Simulation summary

Compound & Case & Method & Remark & VBM depth below vacuum [eV] \\
\hline
As2Te3 & sheet, +1.2% biaxial strain in its plane & WC & - & 4.72 \\
ScSbSe₂Te & ultrathin sheet & GGA-PBE & doubtful & 4.55 \\
PbSnO₂ & ultrathin sheet, in-plane strain: +4%, biaxial & WC & doubtful & 5.43 \\
InS & sheet, on the lattice of InSe & HSE06@PBE & - & 6.65 \\